InGaZnO4 in a low-density amorphous state at 4.75 g/cm³, O atom (bonded to 2 In and 1 Zn; 2.39 Å from the defect) at interstitial H (charge -1; as a hydroxyl; nearest metals Zn at 2.4 Å, In at 2.7 Å, In at 2.8 Å, Zn at 2.9 Å and In at 2.9 Å) by r²SCAN (remark: such values missed their lab check; a learned potential made the glass; metals trap two of the electrons, and in HSE06 such forms are almost never as stable as charge +1; includes a lasting rearrangement of the glass) -> ¹⁷O C_Q 5.86 MHz, quadrupolar asymmetry 0.56